Simulation summary

According to GGA-PBEsol, manganese germanide (Mn3Ge) (Pm-3m, cubic) has an a of 3.593 Å, a density of 8.497 g/cm^3 and a mean nearest-neighbor separation of 2.541 Å.

At the HSE level, VNiCl4I2 (C2/m) (remark: doubtful) shows a computed VBM–CBM gap of 0.85 eV.